Calculated properties

formula, symmetry, functional, remark, me* [m0]
Al4SSi4Te3, Pm, r2SCAN+rVV10, -, 0.57
Cl4CsK2Rb, P2/m, BEEF-vdW, -, 0.46
CdAlInSeTe3, P1, GGA-PBEsol, -, 0.13
AsGa4P2Sb, Pmm2, PBEsol+D3(BJ)-ATM+SOC, -, 0.08
ordered Mo0.25W0.75S3, P4, rVV10, -, 0.42
BeGe2Sb4Zn, I-4, HSE06, doubtful, 0.18
Pb3STe3Zn, Amm2, GGA-PBEsol, -, 0.18
Ca2SiO4, Fddd, r2SCAN+D4, -, 0.48
Ag2CaSe2, P-3m1, r²SCAN, -, 0.14
CsRb2KH4, Cmmm, GGA-PBEsol, -, 0.48
CsZnGaF6, P312, r²SCAN, -, 0.56
F2O6SeTeTl2, Pm, GGA-PBEsol, -, 0.74